First-principles data

| Formula | Space group | Functional | Theoretical VBM–CBM gap [eV] |
|---|---|---|---|
| CoIr2Ta | Ama2, no. 40 | HSE | 0.00 |
| Al2Pd7Sr3 | R-3m, no. 166 | HSE | 0.00 |